According to r2SCAN meta-GGA, tetragonal Ti4Pd4Zn in I4/mmm has an intraband plasma frequency of 2.66 eV, a square root of the mean-square Fermi velocity of 2.33 ×10⁵ m/s, a ρ·λ of 17.7 ×10⁻¹⁶ Ω m², a minimum plasma frequency of 2.44 eV, a maximum Drude plasma frequency of 2.76 eV and a ρλ product along the best axis of 16.7 ×10⁻¹⁶ Ω m². According to r2SCAN meta-GGA, orthorhombic BaCaAg in Pmm2 has an intraband plasma frequency of 2.50 eV, a square root of the mean-square Fermi velocity of 3.67 ×10⁵ m/s, a ρ·λ of 31.4 ×10⁻¹⁶ Ω m², a minimum plasma frequency of 2.33 eV, a maximum Drude plasma frequency of 2.67 eV and a ρλ product along the best axis of 28.6 ×10⁻¹⁶ Ω m². According to r2SCAN meta-GGA, TiMoB4 in Immm has an intraband plasma frequency of 6.29 eV, a square root of the mean-square Fermi velocity of 6.59 ×10⁵ m/s, a ρ·λ of 8.46 ×10⁻¹⁶ Ω m², a minimum plasma frequency of 5.57 eV, a maximum Drude plasma frequency of 6.71 eV and a ρλ product along the best axis of 7.24 ×10⁻¹⁶ Ω m². At the r2SCAN+rVV10 level, rhombohedral AuSbTe2 in R-3m shows an intraband plasma frequency of 6.69 eV, a square root of the mean-square Fermi velocity of 12.1 ×10⁵ m/s, a ρ·λ of 13.6 ×10⁻¹⁶ Ω m², a minimum plasma frequency of 6.59 eV, a maximum Drude plasma frequency of 6.90 eV and a ρλ product along the best axis of 13.0 ×10⁻¹⁶ Ω m². According to r2SCAN meta-GGA, Mg5Pd2In5 in C2/m has an intraband plasma frequency of 5.85 eV, a square root of the mean-square Fermi velocity of 9.09 ×10⁵ m/s, a ρ·λ of 13.8 ×10⁻¹⁶ Ω m², a minimum plasma frequency of 4.59 eV, a maximum Drude plasma frequency of 6.50 eV and a ρλ product along the best axis of 11.8 ×10⁻¹⁶ Ω m². According to r2SCAN meta-GGA, Y4Ag3Sn in I4/mmm has an intraband plasma frequency of 3.09 eV, a square root of the mean-square Fermi velocity of 3.85 ×10⁵ m/s, a ρ·λ of 20.9 ×10⁻¹⁶ Ω m², a minimum plasma frequency of 2.87 eV, a maximum Drude plasma frequency of 3.49 eV and a ρλ product along the best axis of 17.0 ×10⁻¹⁶ Ω m². According to r2SCAN meta-GGA, LaPtAlSi2 in I4mm has an intraband plasma frequency of 4.71 eV, a square root of the mean-square Fermi velocity of 6.77 ×10⁵ m/s, a ρ·λ of 16.4 ×10⁻¹⁶ Ω m², a minimum plasma frequency of 3.71 eV, a maximum Drude plasma frequency of 5.13 eV and a ρλ product along the best axis of 13.9 ×10⁻¹⁶ Ω m². At the r2SCAN meta-GGA level, Cu2Au2Zn in C2/m shows an intraband plasma frequency of 8.57 eV, a square root of the mean-square Fermi velocity of 12.0 ×10⁵ m/s, a ρ·λ of 8.13 ×10⁻¹⁶ Ω m², a minimum plasma frequency of 8.52 eV, a maximum Drude plasma frequency of 8.62 eV and a ρλ product along the best axis of 7.78 ×10⁻¹⁶ Ω m². At the r2SCAN meta-GGA level, Sr2MgAu4Sn3 in P-4m2 shows an intraband plasma frequency of 4.71 eV, a square root of the mean-square Fermi velocity of 7.01 ×10⁵ m/s, a ρ·λ of 16.9 ×10⁻¹⁶ Ω m², a minimum plasma frequency of 4.50 eV, a maximum Drude plasma frequency of 4.81 eV and a ρλ product along the best axis of 15.6 ×10⁻¹⁶ Ω m². According to r2SCAN meta-GGA, tetragonal Ti5Fe4In in P4/mmm has an intraband plasma frequency of 3.94 eV, a square root of the mean-square Fermi velocity of 3.54 ×10⁵ m/s, a ρ·λ of 13.9 ×10⁻¹⁶ Ω m², a minimum plasma frequency of 2.96 eV, a maximum Drude plasma frequency of 4.34 eV and a ρλ product along the best axis of 11.5 ×10⁻¹⁶ Ω m². According to r2SCAN meta-GGA, YScZn2 in Fm-3m has an intraband plasma frequency of 4.20 eV, a square root of the mean-square Fermi velocity of 4.08 ×10⁵ m/s and a ρ·λ of 12.2 ×10⁻¹⁶ Ω m². At the r2SCAN meta-GGA level, monoclinic Ba2In2Sn2As in C2/m shows an intraband plasma frequency of 3.18 eV, a square root of the mean-square Fermi velocity of 7.60 ×10⁵ m/s, a ρ·λ of 39.2 ×10⁻¹⁶ Ω m², a minimum plasma frequency of 0.94 eV, a maximum Drude plasma frequency of 3.89 eV and a ρλ product along the best axis of 26.7 ×10⁻¹⁶ Ω m².